Simulation summary

a-SiO2 (4.1 OH/nm²), 1-hexene adsorbed, 1.45 nm² cell, gas at 10 Pa; transition-state theory on rev-vdW-DF2//r²SCAN+rVV10 (remark: not checked against measurements; one patch of a glass that a learned potential made; the slab has a lower form); log10 of the equilibrium fractional coverage by the intact molecule, ignoring reactions (250 °C): -7.6
bare (110) face of tungsten, isopropoxodimethylaluminium adsorbed on a full inhibitor layer of bis(dimethylamino)dimethylsilane (bound by SiMe2(NMe2)2 → SiC4H12N* + C2H6N*; 1.3 per nm²), less one molecule per cell,, 1.48 nm² cell, gas at 10 Pa; transition-state theory on r²SCAN+rVV10 (remark: not checked against measurements; with estimated vibrations); log10 of the equilibrium fractional coverage by the intact molecule, ignoring reactions (250 °C): 0.0
amorphous Si3N4 with 4.3 NH2 and 4.3 NH per nm², bis(acetylacetonato)dioxomolybdenum adsorbed on a full inhibitor layer of acetic acid (bound by AcOH + NH2* → C2H3O2* + NH3; 4.3 per nm²), less one molecule per cell,, 1.16 nm² cell, gas at 10 Pa; transition-state theory on r²SCAN+rVV10 (remark: not checked against measurements; crowded by its periodic images; one patch of a glass that a learned potential made; the slab has a lower form; with estimated vibrations); log10 of the equilibrium fractional coverage by the intact molecule, ignoring reactions (250 °C): -5.4
bare (0001) face of ruthenium, tetrakis(dimethylamido)hafnium adsorbed on a full inhibitor layer of butylphosphonic acid (bound by BuPO3H2 → PC4H10O3* + ½ H2; 5.7 per nm²), 1.57 nm² cell, gas at 10 Pa; transition-state theory on rev-vdW-DF2//r²SCAN+rVV10 (remark: not checked against measurements; the reference layer relaxed to a lower form; with estimated vibrations); log10 of the equilibrium fractional coverage by the intact molecule, ignoring reactions (250 °C): -9.7